r²SCAN predicts that RhCuH2 (P4/mmm, no. 123) has a formation energy of 0.02 eV per atom. r²SCAN gives pyrite FeS2 a formation energy of -0.51 eV per atom. As measured, FeS2 (Pa-3) has a formation enthalpy of -172 kJ/mol (pyrite, 298 K). r2SCAN, for the best-conducting or the mean polarisation gives AgAl (P213) (remark: above a zero of ε1 at 0.78 eV that is too damped to count) an energy of the lowest plasmon for the best-conducting or the mean polarisation of 12.83 eV. r²SCAN predicts that KTa3O5F6 (P-62m) has a formation energy of -3.29 eV per atom.